Computed values

HSE06 on r2SCAN geometries gives a Zn atom (bonded to 4 O at 1.88 to 2.03 Å) in low-density a-InGaZnO4 (ρ = 4.75 g/cm³) (quenched sample no. 6, free of defects) (remark: such values missed their lab check; a learned potential made the glass; the sign means little, as η is near 1) a ⁶⁷Zn quadrupolar coupling constant C_Q of -17.7 MHz.